Task: estimate the LDA result for a Bi dopant on a Cd site (BiCd) in ordered Cd0.2Zn0.8O (I-4m2, no. 119) (1-in-5 replacement) (remark: doubtful: it includes the strain energy of another functional's geometry).
Answer: substitution energy 1.31 eV

Task: estimate the vdW-DF2 result for P substituting for N (site 4 of 4) in ZrTi2N3 (P-3m1) (1 in 24) (remark: doubtful: it includes the strain energy of another functional's geometry).
Answer: substitution energy 4.06 eV

Q: What does SevenNet-0 (machine-learned potential) give for sodium on the scandium site in wolframite-type NbO4Sc (P2/c) (1/4 substitution) (remark: doubtful)?
A: The substitution energy is 8.46 eV.

Q: What does r²SCAN give for a Hg dopant on a Ga site (HgGa) (3-fold site) in Ba5Ga5Sn intermetallic (P-6m2, no. 187) (1-in-20 replacement)?
A: The substitution energy is 0.06 eV.